Q: What does ωB97X-D3(BJ) give for gaseous Cr(C6H6)(CO)2 (name: (benzene)dicarbonylchromium) (remark: a ground state's spin is unsure)?
A: The Cr partial atomic charge (Hirshfeld) is 0.25 e, the Hirshfeld charge on the benzene ligand is -0.01 e, the net charge on each carbonyl ligand from Hirshfeld population analysis is -0.12 e, the Hirshfeld spin density on Cr is 1.82, the Hirshfeld spin population on the benzene ligand is -0.01 and the Hirshfeld spin population on each CO ligand is 0.10.